Computed values

crystal; symmetry; system; method; remark; specific surface energy [J/m^2]
CuIn2AsTe2; No. 119; (1 0 0) face, film 4.4 angstroms in thickness; GAM; doubtful: it includes the strain energy of another functional's geometry; 0.2
Ti4InC2P; No. 187; (11-20) face, film 4.7 angstroms in thickness; PET-OMat-S (machine-learned potential); -; 2.1
TiNbSi4; No. 12; (1 1 0) face, film 10.2 angstroms in thickness; GGA-PBEsol; -; 1.9
Li2TlAsI6; No. 148; (10-10) face, film 8.3 angstroms in thickness; PET-MAD-S 1.6 (machine-learned potential); -; 0.1
PtPd4; No. 87; (1 1 0) face, film 13.0 angstroms in thickness; r²SCAN; -; 1.8
Mn2Ga5; No. 127; (1 0 0) face, film 13.0 angstroms in thickness; SevenNet-0 (machine-learned potential); -; 0.9
CaSc4Zn5; No. 123; (1 1 0) face, film 7.1 angstroms in thickness; r²SCAN; -; 1.3
YNiSn; No. 189; (10-10) face, film 6.2 angstroms in thickness; optPBE-vdW; doubtful: it includes the strain energy of another functional's geometry; 1.4
Rb2ZrCl2I4; No. 12; (0 0 1) face, film 6.4 angstroms in thickness; sX-LDA; doubtful: it includes the strain energy of another functional's geometry; 0.1
La3FeAu; No. 12; (0 1 0) face, film 7.7 angstroms in thickness; HISS; doubtful: it includes the strain energy of another functional's geometry; 1.0
Ta3TiC3Si; No. 8; (0 1 0) face, film 7.6 angstroms in thickness; GGA-PBEsol; -; 3.4
ordered Mg0.4Zn0.6S0.2Se0.8; No. 8; (0 1 0) face, film 6.0 angstroms in thickness; HSE; -; 0.5
L21 VNi2Ga; -; (1 1 0) face, film 6.1 angstroms in thickness; DFT-LDA; doubtful: it includes the strain energy of another functional's geometry; 2.4
Mg3RuRh2Sn3; No. 189; (10-10) face, film 19.5 angstroms in thickness; PET-OMat-S (machine-learned potential); -; 1.2
Fe8Pt; I4/mmm; (100) surface, 12.8 Å film; HISS; doubtful: it includes the strain energy of another functional's geometry; 1.5
CsYSnCl6; No. 149; (11-20) face, film 3.6 angstroms in thickness; DFT-LDA; doubtful: it includes the strain energy of another functional's geometry; 0.2
Nb5W3; No. 123; (1 1 0) face, film 11.4 angstroms in thickness; GGA-PBEsol; -; 2.8
Fr2TaOCl5; I4mm; (100) surface, 14.2 Å film; HISS; doubtful: it includes the strain energy of another functional's geometry; 0.1
Co5Pt4; No. 139; (1 1 0) face, film 11.1 angstroms in thickness; MACE-MPA-0 (machine-learned potential); -; 1.8
ordered In0.8Al0.2P0.4As0.6; No. 8; (0 1 0) face, film 8.4 angstroms in thickness; r²SCAN; -; 0.7
SrPb2Te3; No. 164; (10-10) face, film 11.9 angstroms in thickness; MACE-MPA-0 (machine-learned potential); -; 0.4
La2ScZn; No. 99; (1 1 0) face, film 5.0 angstroms in thickness; SevenNet-l3i5 (machine-learned potential); -; 0.6
Cr2MnZnF8; No. 12; (1 0 0) face, film 10.2 angstroms in thickness; r2SCAN+rVV10; "not the ground state; doubtful: it includes the strain energy of another functional's geometry"; 0.8
Pd2Au3Sn2; No. 12; (1 0 0) face, film 4.6 angstroms in thickness; r2SCAN+SOC; doubtful: it includes the strain energy of another functional's geometry; 1.1
ordered Mg0.5Zn0.5O; No. 26; (0 1 0) face, film 11.2 angstroms in thickness; r²SCAN; -; 1.4
wolframite-type GaNbO4; -; (0 1 0) face, film 11.1 angstroms in thickness; HSE; -; 1.1
Hf2VC3; No. 139; (1 1 0) face, film 6.7 angstroms in thickness; HSE12s+SOC; doubtful: it includes the strain energy of another functional's geometry; 1.4
Ni3Fe; No. 129; (1 0 0) face, film 3.7 angstroms in thickness; GGA-PBEsol; -; 2.7
LaNiGe3; No. 107; (1 0 0) face, film 6.6 angstroms in thickness; GGA-PBEsol; -; 1.0
La2Cu3Al; P63/mmc; (10-10) surface, 9.6 Å film; r²SCAN; -; 1.0
ScBiO3; No. 62; (1 0 0) face, film 8.8 angstroms in thickness; mBEEF; doubtful: it includes the strain energy of another functional's geometry; 0.9
CaPt3P; I4mm; (100) surface, 6.0 Å film; r2SCAN+SOC; -; 1.3